Simulation summary

HISS gives Cu5Sc (P6/mmm) an electronic DOS in a window of about ±0.4 eV centered on the Fermi energy of 0.370 states/eV per atom.
GAM gives Y substituting for Ca in Ca2Pd3Al4Ge (P-4m2) (1 in 8) an electronic DOS in a window of about ±0.4 eV centered on the Fermi energy of 0.452 states/eV per atom.
DFT (PBEsol) predicts that Ag5SrSe4 (Immm) has an electronic DOS in a window of about ±0.4 eV centered on the Fermi energy of 0.400 states/eV per atom.
HSE06 hybrid DFT gives Mo on the Mn site (next to 7 Al and 5 Mn) in rhombohedral Al8Mn5 (on 1 of 10 sublattice sites) an electronic DOS in a window of about ±0.4 eV centered on the Fermi energy of 0.360 states/eV per atom, a spin polarisation in the vicinity of the Fermi level of -21.86 %, a net spin magnetic moment per cell of 33.16 Bohr magnetons and a maximum atom-resolved spin moment of 4.128 Bohr magnetons.
HISS predicts that a neutral vacancy on the Ga sublattice (next to 5 Au) in Ga2Au3Y (P-1) (24-atom supercell) has an electronic DOS in a window of about ±0.4 eV centered on the Fermi energy of 0.311 states/eV per atom.
DFT (PBEsol) gives a neutral vacancy on the Pd sublattice (site 2 of 2) in Zn8Pd4Y (C2/m) (26-atom supercell) an electronic DOS in a window of about ±0.4 eV centered on the Fermi energy of 0.467 states/eV per atom.
SG4 predicts that a neutral B vacancy in YB (R-3m) (28-atom cell) has an electronic DOS in a window of about ±0.4 eV centered on the Fermi energy of 0.747 states/eV per atom.
r2SCAN+rVV10 gives SnCu4Pt3 (P-1) an electronic DOS in a window of about ±0.4 eV centered on the Fermi energy of 0.325 states/eV per atom.
r2SCAN+rVV10 gives CoRu5Sc6 (Immm) an electronic DOS in a window of about ±0.4 eV centered on the Fermi energy of 0.769 states/eV per atom.
r2SCAN+SOC predicts that Al on the Ge site in La4Ge2As (I-42d) (on 1 of 8 sublattice sites) has an electronic DOS in a window of about ±0.4 eV centered on the Fermi energy of 0.699 states/eV per atom.
HSE06 hybrid DFT predicts that Rb2NbBr4I2 (I4/mmm) (remark: doubtful: a missing or small moment may come from starting with too little spin, or none) has an electronic DOS in a window of about ±0.4 eV centered on the Fermi energy of 0.595 states/eV per atom.
DFT (PBEsol) gives a neutral Sn vacancy (site 1 of 2) in SnSi5 (P3m1) (36-atom cell) an electronic DOS in a window of about ±0.4 eV centered on the Fermi energy of 0.170 states/eV per atom.